A Cl–vacancy defect pair (Cl_{Se}–V_{Se}) in 2H-tungsten(IV) selenide (space group P63/mmc, hexagonal) (2H polytype, at the measured lattice, charge -1) was studied in r2SCAN meta-GGA, where its W Bader charge averaged over 2 atoms located 1.7 Å from the center of the defect equals 0.93 e, its net atomic charge from Bader analysis for one W atom 1.8 Å from the center of the defect equals 0.91 e, its Se Bader charge averaged over 2 atoms located 3.5 Å from the center of the defect equals -0.58 e, its Se Bader charge averaged over 4 atoms located 3.6 Å from the center of the defect equals -0.56 e, its Se Bader charge averaged over 6 atoms located 3.7 Å from the center of the defect equals -0.55 e and its net atomic charge from Bader analysis for one W atom 3.8 Å from the center of the defect equals 1.04 e. Within r²SCAN on r²SCAN+rVV10 geometries, a surface W atom (bonded to 10 W, and to N of the adsorbate; 0.1 Å above the adsorbate-free surface's top heavy atom; one of 2 alike) beside reacted Sn(NMe2)4 (split into C4H12N2Sn (on W) and 2 × C2H6N (on W)) on clean (110) surface of tungsten (coverage 0.88 per nm²) (remark: other products may be lower) is found to have a Bader effective charge of tungsten in the ground state of 0.30 e and a Q_Bader of W (final state, incl. core-hole charge) of -0.29 e. A W atom (in F5W; bonded to 5 F, and to 2 O of the surface) of the adsorbed product of the step O-H* + WF6 → O-WF5* + HF on hydroxylated monoclinic HfO2(-111), with 2.3 terminal OH and 2.3 bridging OH per nm² (coverage 0.76 per nm²) was studied in r²SCAN on r²SCAN+rVV10 geometries (remark: the product may have lower forms), where its Bader effective charge of tungsten in the ground state equals 3.17 e. lone tungsten atom on a free-standing one-layer 1H-MoS2 membrane with one missing S atom in the top face (where it lands from above) was studied in r²SCAN+rVV10, where its QTAIM charge of W equals 0.55 e, its site-projected moment of W (Hirshfeld scheme) equals 1.67 Bohr magnetons, its N↑ − N↓ equals 2 Bohr magnetons, its minimum W–Mo distance equals 2.48 angstrom and its minimum W–S distance equals 2.74 angstrom. W single atom on a free-standing 1H-MoSe2 monolayer with a single O-for-Se substitution in the top Se layer (where it lands from below) was studied in r²SCAN+rVV10, where its QTAIM charge of W equals 0.56 e, its site-projected moment of W (Hirshfeld scheme) equals 3.88 Bohr magnetons, its N↑ − N↓ equals 6 Bohr magnetons, its minimum W–Se distance equals 2.48 angstrom and its minimum W–Mo distance equals 3.15 angstrom. one W atom on free-standing monolayer h-BN with a four-atom hole (one B and its three neighbours) (where it lands) was studied in r²SCAN+rVV10, where its QTAIM charge of W equals 0.61 e, its site-projected moment of W (Hirshfeld scheme) equals 2.90 Bohr magnetons, its N↑ − N↓ equals 4 Bohr magnetons and its minimum W–B distance equals 2.39 angstrom. A W atom (in C12H31N4W; bonded to 4 N, and to O of the surface) of reacted W(NtBu)2(NMe2)2 (turned into C12H31N4W (with H from the slab, on O)) on amorphous Al2O3 bearing 7.2 OH groups per square nanometer (coverage 0.45 per nm²) was studied in r²SCAN on r²SCAN+rVV10 geometries (remark: one small patch, and a learned potential made the glass; the surface is metastable, as it has a lower form; other products may be lower), where its Bader effective charge of tungsten in the ground state equals 2.45 e, its Q_Bader of W (final state, incl. core-hole charge) equals 2.21 e and its Bader electron gain ΔN of the adsorbate in response to core ionization (overestimates the transferred charge) equals 0.15. Within r2SCAN meta-GGA, W on Ni's site at the antiphase boundary on (112) in NiAl (space group Pm-3m) (with a shift of 1/2[11-1]) is found to have a Bader charge of W at the site nearest the fault plane of -2.43 e, a nearest-neighbour distance of W at the site closest to the fault plane of 2.534 angstrom, a QTAIM charge of W at a site remote from the fault of -3.31 e, a dNN(W) far from the fault of 2.55 angstrom and a defect relaxation volume away from the fault, in the bulk-like region of 8.7 Å³.